Simulation summary

At the DFT (r2SCAN) level, scandium orthoaluminate (ScAlO3) (space group R-3) shows a magnetization M of 0.00 μB per atom.
According to r2SCAN+rVV10, Tl2ReTc3O16 (space group I-4) has a cell volume per atom of 14.9 Å³ per atom.
At the DFT (r2SCAN) level, the (11-24) surface of CaLaCu4 (space group P6/mmm) shows a surface energy of 0.99 J/m2.
According to DFT (r2SCAN), B4NiSc (space group Pbam) has a magnetization M of 0.00 μB per atom.
According to DFT (r2SCAN), the (310) surface of Ni3GaN (space group Pm-3m) (no spin) has a surface energy of 1.39 J/m2.
According to DFT (r2SCAN), Cu14Li4Pt21 (space group C2/m) has a bulk modulus B0 of 201 GPa.
According to DFT (r2SCAN), ordered Ge0.5Si0.5O2 (space group C2) has a cell volume per atom of 13.1 Å³ per atom.
At the r2SCAN+rVV10, against HSE06's band edges level, P replacing S in Ag2S3 (space group Fdd2) shows a distance of the deepest charge transition level from the closer band edge of 0.43 eV, a donor depth below Ec of 1.55 eV and a depth of the impurity acceptor level above the top of the valence band of 0.43 eV.